First-principles data

Within r2SCAN, Ti₂Co₃Si (space group P6₃/mmc) is found to have a mean Bader atomic volume of titanium of 9.7 Å³, a mean Bader atomic volume of cobalt of 13.3 Å³ and a mean Bader atomic volume of silicon of 12.9 Å³.

Pd12Sn3Bi (space group P4/mmm) was studied in r2SCAN, where its electronic density of states at the Fermi level N(EF) equals 0.22 per eV per atom.

Ni2RhIr (space group Cm) was studied in r2SCAN, where its incompressibility equals 235 GPa.

Sc₅SiTe₄ (space group I4/m) was studied in HSE06, where its max abs(m) in Sc atomic spheres equals 0.12 μ_B.